DFT results

crystal & system & theory & remark & result \\
\hline
a free-standing (111) film of 10 cation layers cut from polar orthorhombic (Pca21) ZrO2 & polar axis c, with 4 H2O taken up on each face and 1 × (H⁺ taken off on the positive face and H⁺ added on the negative face) per 46 Å² cell & r2SCAN+rVV10 & not checked against measurements & d_avg(OH–cation) for 2-fold coordination at the positive polar surface 2.28 Å; average Bader charge qB of OH bridging 2 cations on the positively polarised face -0.71 e; d_avg(OH–cation) for 3-fold coordination at the positive polar surface 2.29 Å; average Bader charge qB of OH bridging 3 cations on the positively polarised face -0.69 e; mean metal–H₂O distance for H₂O bonded to 1 metal atom at the positive polar face 2.36 Å; Bader charge averaged over H₂O species bonded to 1 cation at the surface with positive bound charge 0.01 e \\
slab model of the monoclinic HfO₂ (111) surface (P21/c, free-standing, 5 cation layers) & with 4 H2O taken up on each face per 49 Å² cell & r2SCAN+rVV10 & not checked against measurements & average metal–OH bond length of surface μ_2-OH 2.14 Å; average Bader charge per surface OH group with 2 cation neighbors -0.69 e; average metal–H₂O bond length of surface μ_1-H₂O 2.37 Å; mean net Bader charge of H₂O attached to 1 cation at the surface 0.02 e \\
free-standing Hf₀.₅Zr₀.₅O₂ slab (parent phase: polar orthorhombic Pca21, orientation: (111), cation layers: 5) & polar axis c, Hf and Zr in alternate planes, with 2 H2O taken up on each face per 45 Å² cell & r2SCAN+rVV10 & not checked against measurements & ⟨d(M–OH)⟩ for μ_2-OH on the P− face 2.13 Å; avg. Bader partial charge of OH (bound to 2 cations, negative polar surface) -0.68 e \\